{"compound": "BaCd2AgGe", "space_group": "I4mm, No. 107", "method": "DFT (r2SCAN)", "ρ_ph(300 K) in the ab plane [uOhm cm]": 24.33, "phonon-limited resistivity along the c axis at room temperature [uOhm cm]": 16.04, "total EPC strength λ": 0.363, "mean free path l_e of conduction electrons at room temperature [nm]": 9.477}
{"compound": "Ba2CaAl", "space_group": "P4mm, No. 99", "system": "lattice parameters set to Sr2CaAl values", "method": "DFT-PBEsol", "ρ_ph(300 K) in the ab plane [uOhm cm]": 79.38, "phonon-limited resistivity along the c axis at room temperature [uOhm cm]": 252.0, "total EPC strength λ": 0.858, "mean free path l_e of conduction electrons at room temperature [nm]": 2.188}
{"compound": "HfRh4Zn2Si", "space_group": "P4/mmm, No. 123", "method": "DFT (r2SCAN)", "ρ_ph(300 K) in the ab plane [uOhm cm]": 15.34, "phonon-limited resistivity along the c axis at room temperature [uOhm cm]": 15.08, "total EPC strength λ": 0.204, "mean free path l_e of conduction electrons at room temperature [nm]": 22.00}
{"compound": "V2ZnN", "space_group": "R-3m, No. 166", "system": "lattice parameters set to Ti2ZnN values", "method": "DFT (r2SCAN)", "ρ_ph(300 K) in the ab plane [uOhm cm]": 45.68, "phonon-limited resistivity along the c axis at room temperature [uOhm cm]": 32.39, "total EPC strength λ": 0.535, "mean free path l_e of conduction electrons at room temperature [nm]": 3.271}